Calculated properties

crystal & symmetry & method & result \\
\hline
La2NiPt3Zn4 & P-4m2 & r2SCAN & absorption cross section per unit volume of a small sphere in water from 400 to 700 nm 20 μm²/μm³; absorption cross section per unit volume of a small sphere in water from 700 to 1350 nm 5.2 μm²/μm³ \\
Ag$_2$PSe$_4$ & Cmcm, No. 63 & r2SCAN & DOS at E$_F$ 0.55 per eV per atom \\
Li$_2$TcO$_4$ & I-42d, No. 122 & r2SCAN & conduction-band density-of-states effective mass 1.3 m0; conduction-band effective DOS at 300 K 3.8e+19 per cm³; energy separation to the next conduction band of the same spin 0.49 eV; energy separation to the opposite-spin conduction band minimum 0.43 eV; m$_h$* 7.2 m0; hole DOS mass m$_{dh}$ 5.1 m0 \\
MnReF6 & R-3 & r²SCAN+U & site-projected magnetic moment of Mn 4.26 μ_B; site-projected magnetic moment of Re -1.47 μ_B; site-projected magnetic moment of F -0.05 μ_B \\
trigonal EuCa₃N₂I₂ & #156 & r2SCAN & energy above the hull (EAH) 5 meV/atom; cohesive energy of the solid 3.94 eV/atom; theoretical density 4.94 g/cm³; SOC-corrected formation energy -1.371 eV/atom \\
LaMgRhSn$_2$ & P4/nmm, No. 129 & r2SCAN & calculated energy gap 0.00 eV \\
La2ScIn2 & C2/m & r2SCAN & net magnetic moment μ 0.06 Bohr magnetons per atom \\
MoMnRhGe & F-43m, No. 216 & r2SCAN & interband contribution to ε$_2$ at 0.5 eV 21; interband contribution to ε$_2$ at 0.75 eV 17; interband contribution to ε$_2$ at 1 eV 22; interband contribution to ε$_2$ at 1.25 eV 17; interband contribution to ε$_2$ at 1.5 eV 23; interband contribution to ε$_2$ at 2 eV 28 \\